Task: estimate the DFT (PBEsol) result for ZrSi₂O₆ [C222].
Answer: longest distance from O to its first shell of neighbours 1.625 Å

Task: estimate the GW (G₀W₀@PBE) result for LiCaSb [P4/nmm] ((001) in-plane biaxial strain of +2%).
Answer: calculated smallest direct gap 1.784 eV